We ran hybrid DFT (HSE06) on LaMnAl3 in Pm-3m, cubic and found that its near-Fermi-level density of states (DOS, window half-width ≈ 0.4 eV) is 0.259 states/eV per atom.